Computed values

compound, symmetry, case, method, remark, top zone-centre optical mode [cm⁻¹]
YInN2, I-42d, -, GGA-PBEsol, without LO-TO splitting, 561
InAgP₂Se₅S, P1, -, rVV10, without LO-TO splitting, 499
PoO₂, Fm-3m, +2% (001) biaxial strain, SOGGA, without LO-TO splitting, 460
ZnCdMgTeO₆, R3, -, SevenNet-l3i5 (machine-learned potential), without LO-TO splitting, 664
V₂W, Fd-3m, -, r²SCAN, without LO-TO splitting, 466
K₂FrF₃, P-3m1, uniaxial strain ∥ [0001]: +2.4%, SG4, without LO-TO splitting, 262
SnAgI₃, P1, -, SevenNet-l3i5+D3(BJ) (machine-learned potential), doubtful; without LO-TO splitting, 112
AuLaAs, P6₃/mmc, -, optPBE-vdW, without LO-TO splitting, 173
Mo₂N, R-3m, P = 8 GPa, HSE, without LO-TO splitting, 689
SiH₃Br, Pmn2₁, -, r2SCAN+D3(BJ), without LO-TO splitting, 2276
Zn₃Cu₂Mg, P6/mmm, -, PET-OMAD-S (machine-learned potential), without LO-TO splitting, 310
PbRb₂Se₂O₈, R-3m, -, GGA-PBEsol, without LO-TO splitting, 882
La₂Mg, Cmcm, +0.5% (001) biaxial strain, SevenNet-l3i5 (machine-learned potential), without LO-TO splitting, 170
Ag₃Pt, Pm-3m, P = 4 GPa, HSE, without LO-TO splitting, 186
SnMn₂S₄, Cmmm, "[010], [100] shear strain component = +1.5%", GGA-PBEsol, without LO-TO splitting, 303
Al₂PSb, R3m, P = 3 GPa, GGA-PBEsol, without LO-TO splitting, 435
pyrochlore-type Sc₂Si₂O₇, -, P = 8 GPa, AM05, without LO-TO splitting, 894
AlPO₄, P2/c, -, r²SCAN, without LO-TO splitting, 953
BiInO₄, Cmmm, -, GGA-PBEsol, without LO-TO splitting, 653
AlCuPtZr, F-43m, -, HISS, without LO-TO splitting, 261
orthorhombic CuTe, -, +3% (001) biaxial strain, rVV10, without LO-TO splitting, 174
ZrLiNaSe₃, C2/m, +1.6% (001) biaxial strain, r²SCAN, without LO-TO splitting, 277
Ga₄InP₃As₂, R3m, uniaxial strain ∥ [11-20]: +1%, GGA-PBEsol, without LO-TO splitting, 372
Cs3ClBr2, P-3m1, -, PBEsol+SOC, without LO-TO splitting, 122